DFT results

Au cluster of 5 atoms on the Si(111) surface, each top Si site bearing a single CH$_3$, lowest-energy isomer identified, without surface reaction by r2SCAN+rVV10 (remark: this method missed its lab check; a larger cell may hold a lower, longer shape) => excess energy per atom relative to the bulk metal 1.74 eV, mean adsorption energy per atom relative to free atoms (positive = exothermic) 2.08 eV, ΔE of fission into supported clusters of size 3 and 2 2.11 eV
Ru_6 cluster on the clean Ti-terminated TiN(111) surface, lowest-energy isomer identified, without surface reaction by DFT (PBEsol) (remark: the same calculation in r2SCAN+rVV10 missed its lab check; a much lower form may have been missed; a larger cell may hold a lower, longer shape; the slab's magnetism may be an artefact) => excess energy per atom relative to the bulk metal 0.37 eV, mean adsorption energy per atom relative to free atoms (positive = exothermic) 7.40 eV, ΔE of fission into supported clusters of size 4 and 2 0.16 eV, ΔE of fission into supported clusters of size 3 and 3 0.02 eV